PBEsol run on RbLiTeCl6 (P312), neutral Rb interstitial, 27-atom cell, from the pure elements finished: defect formation energy = -1.23 eV
LDA run on Nb2O5 (P-1, triclinic), Sn substituting for Nb (Sn_Nb), substituted fraction x = 1/8 finished: calculated gap between the highest occupied and lowest unoccupied levels = 0.000 eV
rVV10 run on PoSbBr (P3m1, trigonal), ultrathin sheet, layer count 1 finished: energy of cleavage = 0.48 J/m^2
LDA run on K2CaSnO4 (P2/m), neutral Ca-on-K antisite (site 2 of 2), 32-atom cell, from the pure elements (remark: doubtful: it includes the strain energy of another functional's geometry) finished: defect formation energy = -1.33 eV
r2SCAN run on Ga3Al3P5Sb (P3m1, trigonal), Zn substituting for Al (Zn_Al) (site 1 of 3), substituted fraction x = 1/9 finished: substitution energy E_sub = 0.35 eV
HSE12s run on TiIrCoSi (F-43m, cubic) (remark: not the ground state) finished: largest atomic spin magnetic moment = 1.869 μ_B
r2SCAN run on SrIrSi (P213), As substituting for Si, 1 in 8 finished: DOS near EF (about ±0.4 eV) = 0.529 states/eV per atom
r2SCAN run on Sc2AgGa2 (C2/m, monoclinic), (0 1 0) surface plane, 6.3 Å thick finished: DOS near EF (about ±0.2 eV) = 0.910 states/eV per atom
HSE06 run on Ti2WSi2 (P4/mbm, tetragonal) finished: DOS near EF (about ±0.2 eV) = 0.283 states/eV per atom
PBEsol run on GdOs2Si2 (I4/mmm, tetragonal) finished: cell parameter a = 4.130 angstrom, c-axis length = 9.703 angstrom
PBEsol run on LaScNi4 (F-43m, cubic), Ta substituting for Sc (Ta_Sc), substituted fraction x = 1/4 finished: DOS near EF (about ±0.4 eV) = 0.806 states/eV per atom
r2SCAN run on YInI6 (C2, monoclinic) finished: reciprocal of the direction-averaged inverse hole effective mass = 1.192 mₑ
r2SCAN run on Bi2CuO4 (P4/ncc), Pt substituting for Cu, 1 in 4 (remark: not the ground state) finished: net spin magnetisation per cell = 3 μ_B, largest atomic spin magnetic moment = 0.653 μ_B
LDA run on MgC2 (P42/mnm), Te substituting for Mg, 1 in 8 (remark: doubtful: it includes the strain energy of another functional's geometry) finished: substitution energy E_sub = 4.88 eV
r2SCAN+D3(BJ) run on TiPt3SSe7 (Cm, monoclinic), neutral Pt vacancy (V_Pt) (site 1 of 3), 24-atom cell, μi = μi(pure element) finished: defect formation energy = 3.34 eV
PBEsol run on Hf2Pt9Zn (P4/mmm, tetragonal), Sc substituting for Hf (Sc_Hf), substituted fraction x = 1/8 finished: DOS near EF (about ±0.4 eV) = 0.528 states/eV per atom